DFT results

| crystal | space group | case | method | remark | result |
|---|---|---|---|---|---|
| orthorhombic hafnium vanadium molybdenum oxide HfV2MoO10 | Pmn21, No. 31 | Zr_Hf, site fraction 1/4 | HSE06 | - | unit-cell parameter a 5.587 Å; lattice parameter b 11.93 Å; length of lattice vector c 7.030 Å; mean dopant-site bond length (CN = 6) 2.072 Å; relative variation of the volume per atom 0.169 % |
| keithconnite (Pd20Te7) | - | Br_Te (12-fold site), site fraction 1/14 | vdW-DF2 | doubtful: it includes the strain energy of another functional's geometry | substitutional energy 0.5 eV |
| (010) monoclinic Y6SbTe3S2 surface | C2/m, No. 12 | 12.3 Å thick film | PET-MAD-S 1.6 (machine-learned potential) | - | surface formation energy 1.0 J/m² |
| (100) orthorhombic intermetallic MgZr3 surface | Pmmn, No. 59 | 10.3 Å thick film | LDA | - | density of electronic states g(E) within roughly 0.2 eV on either side of the Fermi level 1.051 states/eV per atom |
| tetragonal potassium lanthanum titanium oxide KLaTi2O6 | P4/mmm, No. 123 | - | PBEsol | - | calculated largest energy gap near the Fermi level 1.818 eV; calculated HOMO-LUMO energy gap ΔEHL 1.818 eV |
| monoclinic lithium barium zirconium sulfide Li2Ba2ZrS5 | C2/m, No. 12 | - | PET-OMat-S (machine-learned potential) | - | ΔEf -1.7 eV per atom |
| monoclinic tantalum iridium silicide TaIrSi | P21/m, No. 11 | Zn_Si (next to 5 Ir and 4 Ta), site fraction 1/12 | PET-MAD-S 1.6 (machine-learned potential) | - | substitutional energy 1.7 eV |
| tetragonal intermetallic Ti2Rh | I4/mmm, No. 139 | Cu_Ti, site fraction 1/18 | rMS-RPBEl | doubtful: it includes the strain energy of another functional's geometry | substitutional energy 1.5 eV |
| triclinic barium lanthanum ruthenium oxide Ba2LaRuO6 | P-1, No. 2 | Lu_Ba, site fraction 1/6 | PBEsol | not the ground state | total magnetization of the cell 8 μ_B |
| hexagonal intermetallic Zr3In | P63/mmc, No. 194 | - | SOGGA11 | - | density of electronic states g(E) within roughly 0.4 eV on either side of the Fermi level 0.965 states/eV per atom |
| orthorhombic intermetallic Ca3Rh | Pnma, No. 62 | - | PBEsol | - | volume per atom 28 Å^3/atom |
| tetragonal La4Ni5PtMn2Si8 | I-42m, No. 121 | - | N12 | doubtful: it includes the strain energy of another functional's geometry | ΔEf -0.9 eV per atom |
| LaPdAl11 | C2/m | Co substituting for Pd, 1 in 4 | HSE06 | doubtful: it includes the strain energy of another functional's geometry | substitutional energy 1.4 eV |
| monoclinic manganese cobalt oxide Mn2CoO6 | C2/m, No. 12 | two-dimensional structure, 1L | HSEsol | not the ground state | calculated band gap Eg 2.8 eV |
| K2PdTe2 | Immm | (100) surface, 10.0 Å film | r2SCAN | - | surface formation energy 0.6 J/m² |
| CsAgBiCl6 | C2 | (100) surface, 3.6 Å film | r2SCAN+rVV10 | - | surface formation energy 0.2 J/m² |